{"formula": "6-cation-layer unsupported (101) slab of polar Pmn2_1 HfO2", "case": "indexed to 3.4 Å × 5.1 Å × 3.8 Å, 2 H2O on each surface per 26 Å² of cell area, surfaces labelled according to the as-cut polarization", "xc": "r²SCAN on r²SCAN+rVV10 geometries", "remark": "not checked against measurements; the film left that phase as it relaxed, and what it became depends on the search; sensitive to the arrangement of H", "vacuum level at the polarization's positive face minus that at its negative face [eV]": 0.10}